DFT results

* Si(110), with one H on each top Si atom, surface Si atom (bonded to 4 Si; 1.9 Å below the surface's top heavy atom; one of 12 alike): r2SCAN+rVV10 d(Si–Si) 2.35 Å